DFT results

At the r2SCAN+rVV10 level, the reaction Si-N + H2S → Si-SH + H-N of one molecule with one Si-N bond in a-Si2N2O (at one 1.72 Å bond picked for a low transition state, with the attacked Si bonded to 1 O and 3 N, and the leaving N to 3 Si at angles of 87° and 122° to the bond, at the transition state) (remark: a learned potential made the glass; the attacked bond doesn't fully break) shows a Si···N separation of the attacked centre and the leaving atom of 1.80 Å, a distance from the molecule-derived S to the attacked Si site of 2.92 Å, a d(S_molecule–H_transferred) of 2.00 Å and a distance between the leaving-group nitrogen and the transferring hydrogen of 1.10 Å.